formula	symmetry	case	method	remark	result
WMn2Ge	P4/mmm	+1.5% biaxial strain in the (001) plane	PBEsol	-	computed band gap 0.00 eV
monoclinic Sr$_{2}$UCu$_{2}$S$_{5}$	C2/m, monoclinic	+3% [001] uniaxial strain	LDA	-	computed band gap 0.00 eV
Ga5N2P2Sb	I-4m2	-	r2SCAN	-	density 5.239 g/cm³; mean distance to the nearest neighbour 2.192 Å; lattice constant a 3.645 Å; lattice constant c 26.74 Å
SrMoO3	Imma	-	AM05+U	doubtful	density of states within about 0.2 eV of the Fermi level 0.394 states/eV per atom
trigonal V$_{2}$Sn$_{3}$S$_{6}$Se$_{4}$	P3m1, trigonal	+3% [11-20] uniaxial strain	rev-vdW-DF2	-	spin polarisation near the Fermi level 68.12 %; largest spin moment on one atom 1.243 μB; energy relative to the unstrained cell 5.105 meV/atom; uniaxial stress, positive in tension 2.354 GPa
tetragonal Co$_{2}$FeSi	P4/mmm, tetragonal	-	PBEsol	-	volume 10.6 Å³/atom
monoclinic PbCd$_{2}$S$_{3}$	C2/c, monoclinic	-	r2SCAN	-	computed smallest direct gap 1.445 eV
tetragonal NbMoW$_{2}$Ru$_{4}$Co$_{8}$	I4mm, tetragonal	at p = 7.5 GPa	r2SCAN	-	computed band gap 0.00 eV
MgMn2Cl6	C2/m	-	rVV10	not the ground state; without LO-TO splitting	highest zone-center phonon frequency 307 cm-1
cubic CuInSn	F-43m, cubic	-	PET-OMat-S (machine-learned potential)	-	formation energy -0.01 eV/atom
rhombohedral HfZrN$_{2}$	R-3m, rhombohedral	-	r2SCAN	-	formation energy -2.00 eV/atom
trigonal Ir$_{7}$Ni$_{2}$	P-31m, trigonal	constrained to the Co$_{7}$Ni$_{2}$ lattice	MACE-MPA-0 (machine-learned potential)	-	bulk modulus 1073 GPa